First-principles data

[harmonic transition-state theory on optB88-vdW//rev-vdW-DF2] surface reaction CHCHO_ads → C₂H₂_ads + O_ads on single-crystal Ir(100) (remark: the same calculation in rev-vdW-DF2 missed its lab check on barriers): decadic logarithm of the forward rate coefficient in s⁻¹ at 200 °C = 3.7, decadic logarithm of the forward rate coefficient in s⁻¹ at 300 °C = 5.4, decadic logarithm of the forward rate coefficient in s⁻¹ at 400 °C = 6.5, common logarithm of the rate constant of the back reaction in s⁻¹ per site, at 300 °C and unit coverages = 1.1